Computed values

| crystal | system | theory | remark | activation energy of non-dissociative desorption at 250 °C (Arrhenius) [eV] | log10 of the rate coefficient for molecular desorption in s⁻¹ at 150 °C | log10 of the rate coefficient for molecular desorption in s⁻¹ at 250 °C | log10 of the rate coefficient for molecular desorption in s⁻¹ at 350 °C | log10 of the rate coefficient for molecular desorption in s⁻¹ at 450 °C |
|---|---|---|---|---|---|---|---|---|
| methylated amorphous SiO$_{2}$ as a model for SiOCH, with 2.8 Si–CH$_{3}$ nm⁻² and 1.4 OH nm⁻² | trimethylamine adsorbed, 1.45 nm² cell | transition-state theory on ωB97M-V//r2SCAN+rVV10 | not checked against measurements; one patch of a glass that a learned potential made; the slab may have a lower form | 0.66 | 8.3 | 9.8 | 10.8 | 11.5 |